{"compound": "AcAlO3(210) slab", "space_group": "Pm-3m, #221", "method": "r²SCAN+rVV10", "specific surface energy [J/m^2]": 1.92}
{"compound": "RaPtSi3", "space_group": "I4mm, #107", "method": "DFT-r2SCAN", "density [g/cc]": 8.08, "E_hull (compound itself excluded from the hull) [meV per atom]": 64, "cohesive energy of the solid [eV/atom]": 4.74, "total density of states (TDOS) at EF [per eV per atom]": 0.36}
{"compound": "Fe11Si5(103) slab", "space_group": "I4/mmm, #139", "method": "DFT-r2SCAN", "specific surface energy [J/m^2]": 2.02}
{"compound": "TaPd6Ag", "space_group": "P4/mmm, #123", "method": "DFT-r2SCAN", "density [g/cc]": 12.51, "E_hull (compound itself excluded from the hull) [meV per atom]": 31, "cohesive energy of the solid [eV/atom]": 4.73, "total density of states (TDOS) at EF [per eV per atom]": 0.65}
{"compound": "ZnP2", "space_group": "Imm2", "method": "DFT-r2SCAN", "calculated bandgap energy [eV]": 0.00, "measured": "ZnP2 (β): band gap 1.6 eV (single crystal, direct, forbidden transition, E perpendicular to c, optical absorption)"}
{"compound": "ZrTa2C3", "space_group": "P-3m1, #164", "method": "DFT-r2SCAN", "ΔHf [eV/atom]": -0.83}
{"compound": "PdIn2(111) slab", "space_group": "Fm-3m, #225", "method": "r²SCAN+rVV10", "work function [eV]": 4.24}
{"compound": "Cs2AgTaS4", "space_group": "Fddd", "system": "(001) surface", "method": "DFT-r2SCAN", "specific surface energy [J/m^2]": 0.12}
{"compound": "silver aluminium telluride (AgAlTe2)", "space_group": "I-42d, #122", "method": "r²SCAN+rVV10", "contribution of {001} to the surface area of the equilibrium crystal shape (ECS) [%]": 0.0}
{"compound": "Ho2Ni3Si5", "space_group": "Ibam, #72", "method": "DFT-r2SCAN", "atomic volume [Å³/atom]": 14.7}
{"compound": "Cu8Cd4Sn3TaTe8Se8", "space_group": "Imm2", "method": "r²SCAN+rVV10", "atomic volume [Å³/atom]": 26.7}
{"compound": "LaIrO4", "space_group": "P21/c, #14", "method": "DFT-r2SCAN", "atomic volume [Å³/atom]": 14.4}